Calculated properties

Al1 Ga4 In3 Sb8 (space group Cm, No. 8), neutral Al antisite on the In site (site 2 of 3), relative to the pure elements, supercell of 48 atoms by r2SCAN+rVV10 (remark: doubtful: it includes the strain energy of another functional's geometry) -> defect formation energy -0.13 eV
Pd1 S8 Ti4 (space group F-43m, No. 216), neutral Pd vacancy, relative to the pure elements, supercell of 52 atoms by r2SCAN+SOC -> defect formation energy 0.11 eV